* clean (111)-oriented platinum surface, one impact of a neutral 14.3 eV Xe atom, 45° off normal, 0 K slab, initial line of flight 1.30 and 0.93 Å from two Pt atoms of the top layer, depth z positive into the slab from the outermost host atom: r2SCAN molecular dynamics (remark: one trajectory, not a mean) distance from the impinging particle to its closest neighbor after 89.9 fs of simulation time 2.03 Å, distance from the impinging particle to its closest neighbor after 131.4 fs of simulation time 2.41 Å, distance from the impinging particle to its closest neighbor after 171.6 fs of simulation time 2.83 Å, distance from the impinging particle to its closest neighbor after 229.9 fs of simulation time 4.05 Å, distance from the impinging particle to its closest neighbor after 268.9 fs of simulation time 4.57 Å
* bare W(100), one impact of a neutral 25 eV He atom, incident along the normal, on a line that passes 0.42 Å from W at the top and 1.76 Å from W 1.5 Å below the top, slab at 0 K, depths below the host's highest atom, negative above it: r2SCAN molecular dynamics (remark: one trajectory, not a mean) distance from the impinging particle to its closest neighbor after 13 fs of simulation time 1.93 Å, distance from the impinging particle to its closest neighbor after 15 fs of simulation time 2.01 Å, distance from the impinging particle to its closest neighbor after 16.9 fs of simulation time 2.28 Å, distance from the impinging particle to its closest neighbor after 20.8 fs of simulation time 3.17 Å, distance from the impinging particle to its closest neighbor after 22.7 fs of simulation time 3.71 Å
* initially bare Si(100), with buckled dimers (p(2×2)), after adding 13.5 F per nm², one impact of a neutral 25 eV Ar atom, incident along the normal, aimed at a point 0.1 Å from the middle of the widest gap between the top atoms, on a line that passes 1.44 Å from F 0.5 Å below the top and 0.89 Å from Si 3.5 Å below the top, slab at 0 K, depths below the host's highest atom, negative above it: r2SCAN molecular dynamics (remark: one trajectory, not a mean) distance from the impinging particle to its closest neighbor after 1.2 fs of simulation time 3.25 Å, distance from the impinging particle to its closest neighbor after 7.1 fs of simulation time 2.89 Å, distance from the impinging particle to its closest neighbor after 13 fs of simulation time 2.65 Å, distance from the impinging particle to its closest neighbor after 19 fs of simulation time 2.15 Å, distance from the impinging particle to its closest neighbor after 25.2 fs of simulation time 1.85 Å, distance from the impinging particle to its closest neighbor after 31.9 fs of simulation time 1.96 Å